{"compound": "α-Al2O3", "space_group": "R-3c, rhombohedral", "system": "antimony substituting for aluminum, charge -3, spin 1/2, about C1 symmetry, nucleus: O with 4 Al at 1.86 to 2.06 Å, 2.92 Å from the atom with the most spin", "method": "r2SCAN on HSE06 geometries", "remark": "this charge is never the stable one; in a test radical the isotropic part was over 25% off the all-electron value", "isotropic ¹⁷O hyperfine coupling a [MHz]": -42.4, "axial ¹⁷O hyperfine coupling b (A∥ = a + 2b) [MHz]": -6.34}
{"compound": "α-quartz SiO2", "space_group": "P3221, trigonal", "system": "copper substituting for silicon, charge -2, spin 1/2, about C2 symmetry, nucleus: O with 2 Si at 1.59 to 1.64 Å, 4.37 Å from the atom with the most spin, mean of 2 alike", "method": "r2SCAN on HSE06 geometries", "remark": "in a test radical the isotropic part was over 25% off the all-electron value", "isotropic ¹⁷O hyperfine coupling a [MHz]": -3.30, "axial ¹⁷O hyperfine coupling b (A∥ = a + 2b) [MHz]": -0.45}
{"compound": "m-HfO2", "system": "magnesium substituting for hafnium, charge -1, spin 1/2, about C1 symmetry, nucleus: O with 2 Hf at 2.16 to 2.23 Å and 1 Mg at 2.17 Å, with the most spin", "method": "DD-PBE0 on HSE06 geometries", "remark": "this charge is never the stable one", "isotropic ¹⁷O hyperfine coupling a [MHz]": -42.3, "axial ¹⁷O hyperfine coupling b (A∥ = a + 2b) [MHz]": -125, "quadrupole coupling eQVzz/h of ¹⁷O [MHz]": -14.8, "net spin on the atom (in its Voronoi cell) [electrons]": 0.853}